Computed values

Within DFT (r2SCAN), Ag1 F12 Rb2 Sc3 [R-3m] is found to have an electron mass (in the ab plane) of 0.77 m_e and an electron mass (along c) of 0.70 m_e.

Ca2MgMnSe4 [P2/m] was studied in DFT (r2SCAN), where its electron mass (along b) equals 0.42 m_e, its electron mass (at 14° from [101]) equals 1.0 m_e and its electron mass (at 14° from [10−1]) equals 2.6 m_e.

Within r2SCAN+rVV10, Ag2 Mn1 Sn1 Te4 [Pmn2₁] is found to have an electron mass (along a) of 0.21 m_e, an electron mass (along c) of 0.25 m_e and an electron mass (along b) of 0.37 m_e.

Within r2SCAN+U, Fe1 La2 Mn1 O6 [P-1] is found to have an electron mass (at 11° from [011]) of 1.1 m_e, an electron mass (at 9° from [1−10]) of 1.3 m_e and an electron mass (at 17° from [11−1]) of 2.2 m_e.

Within DFT (r2SCAN), Br1 H3 Sr2 [P-3m1] is found to have an electron mass (in the ab plane) of 0.56 m_e and an electron mass (along c) of 0.49 m_e.

Ca1 Li1 P1 [Pnma] was studied in DFT (r2SCAN), where its electron mass (along b) equals 0.30 m_e, its electron mass (along c) equals 1.1 m_e and its electron mass (along a) equals 1.4 m_e.

Au1 F4 Li1 [C2/c] was studied in DFT (r2SCAN), where its electron mass (at 15° from the normal to the bc plane) equals 2.0 m_e, its electron mass (along b) equals 6.6 m_e and its electron mass (at 15° from c) equals 7.1 m_e.

Au1 Li1 Nd4 O8 [Cmmm] was studied in DFT (r2SCAN), where its electron mass (along a) equals 0.87 m_e and its electron mass (along c) equals 0.87 m_e.

C₁₇H₁₂ClNO₅ [P-1] was studied in r2SCAN+rVV10, where its electron mass (along a) equals 5.8 m_e.

Within r2SCAN+rVV10, K1 Se4 Sm1 [P4/nbm] is found to have an electron mass (in the ab plane) of 0.35 m_e and an electron mass (along c) of 4.3 m_e.

Within DFT (r2SCAN), Dy2 O12 W3 [C2/c] is found to have an electron mass (at 6° from the normal to the bc plane) of 1.8 m_e, an electron mass (along b) of 2.8 m_e and an electron mass (at 6° from c) of 5.3 m_e.

Ca1 Mn2 O12 Sr3 Ti2 [Cmm2] was studied in r2SCAN+U, where its electron mass (along b) equals 0.53 m_e, its electron mass (along a) equals 0.54 m_e and its electron mass (along c) equals 0.55 m_e.

Within r2SCAN+rVV10, Rb2 Se4 Sr1 Th1 [P2/m] is found to have an electron mass (along b) of 0.51 m_e, an electron mass (along [101]) of 0.67 m_e and an electron mass (at 4° from [10−1]) of 3.2 m_e.

Within DFT (r2SCAN), Mn3 S8 Sc3 [C2/m] is found to have an electron mass (along b) of 1.4 m_e, an electron mass (at 2° from a) of 1.5 m_e and an electron mass (at 2° from the normal to the ab plane) of 7.8 m_e.

B1 Cu1 S1 Se1 [Cc] was studied in DFT (r2SCAN), where its electron mass (along b) equals 0.38 m_e, its electron mass (at 3° from a) equals 0.38 m_e and its electron mass (at 3° from the normal to the ab plane) equals 0.73 m_e.

Within r2SCAN+rVV10, RaSr3Br8 [I4/mmm] is found to have an electron mass (in the ab plane) of 0.36 m_e and an electron mass (along c) of 0.37 m_e.